First-principles data

CeIr2Ge2 (space group P4/nmm) by r²SCAN => interband part of Im ε(ω) at a photon energy of 3 eV 11, interband part of Im ε(ω) at a photon energy of 5 eV 8.9
CoPd4Pt4 (space group I4/mmm) by r²SCAN => interband part of Im ε(ω) at a photon energy of 3 eV 12, interband part of Im ε(ω) at a photon energy of 5 eV 4.7
Mg3Rh3Ga2B (space group P-62m) by r²SCAN => interband part of Im ε(ω) at a photon energy of 3 eV 18, interband part of Im ε(ω) at a photon energy of 5 eV 6.8
Sc4Cu3Zn (space group Pmmm) by r²SCAN => interband part of Im ε(ω) at a photon energy of 3 eV 9.2, interband part of Im ε(ω) at a photon energy of 5 eV 9.4
ScNi4P3 (space group P4/mmm) by r²SCAN => interband part of Im ε(ω) at a photon energy of 3 eV 12, interband part of Im ε(ω) at a photon energy of 5 eV 8.0
Zr4CuGe (space group P4/mcc) by r²SCAN => interband part of Im ε(ω) at a photon energy of 3 eV 12, interband part of Im ε(ω) at a photon energy of 5 eV 9.0
BaLa3S4 (space group P63/mmc) by r2SCAN+rVV10 => interband part of Im ε(ω) at a photon energy of 0.5 eV 39, interband part of Im ε(ω) at a photon energy of 0.75 eV 19, interband part of Im ε(ω) at a photon energy of 1 eV 10, interband part of Im ε(ω) at a photon energy of 1.25 eV 3.4, interband part of Im ε(ω) at a photon energy of 1.5 eV 1.6, interband part of Im ε(ω) at a photon energy of 2 eV 1.3
Ca2RhIrN2 (space group Pmmm) by r²SCAN => interband part of Im ε(ω) at a photon energy of 0.5 eV 34, interband part of Im ε(ω) at a photon energy of 0.75 eV 24, interband part of Im ε(ω) at a photon energy of 1 eV 18, interband part of Im ε(ω) at a photon energy of 1.25 eV 13, interband part of Im ε(ω) at a photon energy of 1.5 eV 7.9, interband part of Im ε(ω) at a photon energy of 2 eV 5.0
BiGeTe3 (space group P21/m) by r2SCAN+rVV10 => interband part of Im ε(ω) at a photon energy of 0.5 eV 47, interband part of Im ε(ω) at a photon energy of 0.75 eV 21, interband part of Im ε(ω) at a photon energy of 1 eV 15, interband part of Im ε(ω) at a photon energy of 1.25 eV 9.8, interband part of Im ε(ω) at a photon energy of 1.5 eV 7.0, interband part of Im ε(ω) at a photon energy of 2 eV 23
Ce2N2H (space group P-3m1) by r²SCAN => interband part of Im ε(ω) at a photon energy of 0.5 eV 5.6, interband part of Im ε(ω) at a photon energy of 0.75 eV 2.4, interband part of Im ε(ω) at a photon energy of 1 eV 1.0, interband part of Im ε(ω) at a photon energy of 1.25 eV 1.4, interband part of Im ε(ω) at a photon energy of 1.5 eV 0.90, interband part of Im ε(ω) at a photon energy of 2 eV 2.5
CsCl-type TiIr by r²SCAN => interband part of Im ε(ω) at a photon energy of 3 eV 23, interband part of Im ε(ω) at a photon energy of 5 eV 15
SrPd2GaSn (space group P4/nmm) by r²SCAN => interband part of Im ε(ω) at a photon energy of 3 eV 5.4, interband part of Im ε(ω) at a photon energy of 5 eV 5.8